Simulation summary

Formula & Symmetry & Theory & Energy of mixing from CuPN2 and CuPAs2 in the I-42d structure [meV/atom] \\
\hline
CuPAsN & C2 & PET-MAD-S 1.6 (machine-learned potential) & 210.4 \\